trigonal Ge2Y2Te5 (P-3m1) ([1-100] axis strained uniaxially by -0.5%) was studied in rev-vdW-DF2, where its volume equals 30.8 Å³ per atom.
Within DFT (PBE), Ga5As3Sb2 (R3m) is found to have a cell parameter a of 4.204 Å, a length of lattice vector c of 51.47 Å, a density ρ of 5.167 g/cm^3 and a mean nearest-neighbor separation of 2.528 Å.